Task: estimate the DFT-r2SCAN result for Ca5MnSe6 in C2/m.
Answer: largest spin moment on one atom 4.635 μB

Task: estimate the DFT-r2SCAN result for the (110) surface of NaRaIrH6 in F-43m (8.4 Å film) (remark: doubtful: the cells may differ in a second way, such as a distortion that only some of them made, so their differences needn't come from the stated change).
Answer: electron affinity 1.3 eV

Q: What does DFT-r2SCAN give for a thin film exposing the (110) face of Cs2H6NaSc (approximately 9 Å thick)?
A: The electron affinity is 2.1 eV.

Task: estimate the DFT-r2SCAN result for Sn substituting for Ge (site 2 of 3) in LaYRh2Ge4 in C2/m (1 in 16) (remark: doubtful: a label or description may not fit the structure that was computed).
Answer: lattice constant a 16.76 Å

Task: estimate the DFT-PBEsol result for a thin film exposing the (100) face of AgAl (~9 Å thick ({110} of the parent cubic lattice)).
Answer: lattice constant a 2.853 Å, lattice constant b 16.05 Å, mean distance to the nearest neighbour 2.734 Å and height between the outermost atoms 7.009 Å

Q: What does DFT-r2SCAN give for the (10-10) AuIn2La3Mg3 surface in P-62m (19.9 Å slab)?
A: The surface energy is 1.1 J/m2.

Q: What does DFT-HSE06 give for Cd(Zn) (site 4 of 4) in ordered Hg0.5Zn0.5Se in P3m1 (substitution level 1/12) (remark: doubtful: it includes the strain energy of another functional's geometry)?
A: The substitution energy is 0.1 eV.

Q: What does DFT-PBEsol give for In(W) (site 2 of 2) in gamma-tungsten(VI) oxide (substitution level 1/8)?
A: The largest spin moment on one atom is 0.502 μB.